Simulation summary

[DFT-LDA] ordered Ge0.75Sn0.25C (Pm, #6): electronic DOS in a window of about ±0.2 eV centered on the Fermi energy = 0.267 states/eV per atom
[rMS-RPBEl] CoIr2W (Ama2, #40): electronic DOS in a window of about ±0.2 eV centered on the Fermi energy = 0.716 states/eV per atom
[DFT (PBEsol)] Al3Co (P6_3/mmc, #194): electronic DOS in a window of about ±0.2 eV centered on the Fermi energy = 0.204 states/eV per atom
[HSE06 hybrid DFT] Sc3As2Se (P-3m1, #164): electronic DOS in a window of about ±0.2 eV centered on the Fermi energy = 0.229 states/eV per atom
[MS1] CuPt4U (F-43m, #216) (remark: doubtful: the cells may be in different spin or electronic states, so their differences needn't come from the stated change): electronic DOS in a window of about ±0.2 eV centered on the Fermi energy = 0.860 states/eV per atom
[rVV10] Zr2Ta3Cr (R-3m), +1.2% uniaxial strain along [1-100]: electronic DOS in a window of about ±0.2 eV centered on the Fermi energy = 1.502 states/eV per atom
[MGGAC] TaMoCo4Al2 (P4/mmm), +0.75% biaxial strain in the (001) plane: electronic DOS in a window of about ±0.2 eV centered on the Fermi energy = 0.300 states/eV per atom, spin polarization near the Fermi level = 95.18 %, maximum site-projected spin moment = 1.308 Bohr magnetons
[HSE06 hybrid DFT] Ag2YbLiSb2 (P-3m1, #164), biaxially strained by +3% in the (0001) plane: electronic DOS in a window of about ±0.2 eV centered on the Fermi energy = 0.325 states/eV per atom
[r2SCAN meta-GGA] ZnSn2N (P6_3/mmc, #194), fixed Ti2ZnN cell: electronic DOS in a window of about ±0.2 eV centered on the Fermi energy = 0.302 states/eV per atom
[r2SCAN meta-GGA] CoAu5Al2Bi2 (P3m1), on the lattice of CoAu5In2Bi2 (remark: doubtful): electronic DOS in a window of about ±0.2 eV centered on the Fermi energy = 0.429 states/eV per atom
[r2SCAN+rVV10] Fe5ZrSc4 (P4/mmm, #123), at 6 GPa (remark: doubtful): electronic DOS in a window of about ±0.2 eV centered on the Fermi energy = 1.105 states/eV per atom, spin polarization near the Fermi level = -53.98 %, maximum site-projected spin moment = 2.422 Bohr magnetons
[DFT-LDA] cubic perovskite NbSrO3, biaxially strained by +1.6% in the (111) plane: electronic DOS in a window of about ±0.2 eV centered on the Fermi energy = 0.245 states/eV per atom